A neutral missing Se atom in Tl2SeCl2Br4 (space group I4/m) (pure-element reservoirs, 36-atom supercell) was studied in HSE06 (remark: doubtful: it includes the strain energy of another functional's geometry), where its defect formation enthalpy ΔHf equals 3.4 eV.
the La-Rh-Ga compound La2Rh2Ga (space group Cmce) was studied in vdW-DF2, where its mean density of states in a window of roughly ±0.2 eV centred on EF equals 0.844 states/eV per atom.
Within HSE06, the barium lanthanum niobium oxide Ba2LaNbO6 (space group R-3) is found to have a calculated largest energy gap near the Fermi level of 4.685 eV and a calculated gap between the highest occupied and lowest unoccupied levels of 4.685 eV.
Within optB86b-vdW+SOC, the (001) surface of CmAs (space group Fm-3m) (5.8 Å film) (remark: doubtful: it includes the strain energy of another functional's geometry) is found to have a surface energy σ of 0.9 J/m².